Computed values

Compound  Symmetry  Case  Theory  Result
trigonal Cu$_{2}$Al$_{3}$  P$\bar{3}$m1  freestanding 0.78-nm-thick (10$\bar{1}$0)-oriented thin film, 7 atomic planes, top and bottom surfaces terminated by aluminum  PBEsol on rescaled r2SCAN geometries  density of states at the Fermi level 0.390 states/(eV atom)
tetragonal copper dialuminide  I4/mcm  zinc atoms randomly occupying aluminum lattice sites, 6.2 defects per 100 lattice sites, i.e. 9% of the Al sublattice  DFT (PBEsol)  density of states at the Fermi level 0.36 states/(eV atom)
hexagonal cobalt  P6$_{3}$/mmc  freestanding 1.19-nm-thick (0001)-oriented thin film, 6 layers of atoms, upper face decorated with ordered nitrogen adatoms at an areal density of 9.6 nm⁻²  DFT (PBEsol)  density of states at the Fermi level (per atom of the conductor) 0.996 states/(eV atom)
Ir  Fm-3m  randomly placed Mo atoms on Ir sites, 2.9 per 100 lattice sites  DFT (PBEsol)  density of states at the Fermi level 0.88 states/(eV atom)